r2SCAN run on NbNpO5 in C2/m finished: theoretical smallest direct gap = 1.36 eV
HSE06 fit to orders run on Rh2GaFe2LiO8 in P4_32_12, transition: Néel (remark: from a doubtful fit) finished: Curie-Weiss temperature from HSE06 energy mapping = -57 K
the Boltzmann equation for a metal (r²SCAN, scaled by Ziman's formula, with PBEsol's spin-orbit correction) run on Ta4BaO6 in P4/mmm, spin-orbit: if heavy finished: ρ_ph(77 K) from Ziman's formula (r2SCAN, with any SOC correction) = 2.89 uOhm cm
r2SCAN run on Cu4TlTeSe2 in P4/mmm, (001) surface plane finished: vacuum work function = 3.52 eV
HSE06 run on BeGe4O9 in C2/m finished: enthalpy of formation = -1.85 eV/atom
r2SCAN run on Bi11La13O24Se12 in Amm2, (122) surface plane finished: surface energy per unit area = 0.69 J m⁻²
r2SCAN run on Ca6FeN5 in Pnma, (101) surface finished: surface energy per unit area = 0.84 J m⁻²
an optimally tuned hybrid (PBE-based) run on Sm3Si6N11 in P4bm (remark: 4f levels left out) finished: min. direct gap minus E_g (optimally tuned hybrid DFT) = 0.01 eV, tuned percentage of short-range HF exchange = 25.6 %, spatial spread of the Wannier orbital on which the hybrid functional is tuned = 1.41 Å²
the Boltzmann equation for a metal (r²SCAN, scaled by Ziman's formula, with PBEsol's spin-orbit correction) run on In2CaTe3 in P-3m1, spin-orbit: if heavy finished: ρ_ph(77 K) from Ziman's formula (r2SCAN, with any SOC correction) = 45.02 uOhm cm
Boltzmann equation in r²SCAN run on chalcopyrite BeSiN2, temperature: 300, grain: 20 finished: average κ_L at 300 K (BTE, r2SCAN) = 179.39 W/(m K), smallest principal value of the lattice thermal conductivity tensor at 300 K from the Boltzmann transport equation with r²SCAN = 166.61 W/(m K), max-to-min anisotropy ratio of the phonon thermal conductivity at 300 K from r²SCAN BTE calculations = 1.23, mean relative phonon linewidth at 300 K (BTE, r2SCAN) = 0.14 %, relative coherence contribution to the lattice thermal conductivity at 300 K (BTE, r2SCAN) = 0.35 %, r²SCAN κ_l,avg at T = 300 K and grain size d = 20 nm = 26.5 W/(m K)
r²SCAN, Reuss's bound at 300 K run on CoTe in P6_3/mmc finished: r2SCAN-calculated K_Reuss at 300 K = 74.8 GPa
r2SCAN run on Al4C2SeS in I-4, (101) surface plane finished: surface energy per unit area = 1.52 J m⁻²
HSEsol run on LaMg3Sb3 in P63/mmc finished: theoretical smallest direct gap = 1.61 eV, theoretical SOC-corrected band gap = 0.65 eV, mass per unit volume = 4.51 g/cc, E_compound − E_competing phases = 19 meV per atom
r2SCAN run on AlNiSc2 in Fm-3m finished: shear modulus = 43 GPa, Young's modulus (Y) = 112 GPa
r2SCAN run on Cd3NbTi2 in Amm2 finished: theoretical band-gap energy = 0.00 eV
r2SCAN run on RuFePb2O6 in I4mm, (110) surface plane finished: surface energy per unit area = 0.86 J m⁻²
r²SCAN+rVV10 run on La8GeSb5 in I-4 finished: atomic volume = 31.9 A^3/atom
TASK run on Ga2HgSi2Se2 in R-3m finished: excess of the minimum direct energy gap over E_g (DFT, TASK functional) = 0.06 eV
r2SCAN run on In2Ag2Te3Se in C2 finished: compression modulus = 43 GPa
r2SCAN run on Nd7ThB48 in I4/mmm finished: shear modulus = 122 GPa, Young's modulus (Y) = 301 GPa
r2SCAN run on GaGeNbO6 in I-4 finished: compression modulus = 207 GPa
r2SCAN run on AlMgCsF6 in Imma finished: enthalpy of formation = -3.76 eV/atom
r²SCAN+rVV10 run on Ba3NTe in P6_3/mmc (remark: the magnetic order is undecided) finished: largest atomic magnetic moment = 0.02 μ_B, magnetization = 0.02 T, absolute DOS spin polarization at E_F = 3 %
r2SCAN run on Sc4Ag3NaS8 in C2 finished: enthalpy of formation = -1.57 eV/atom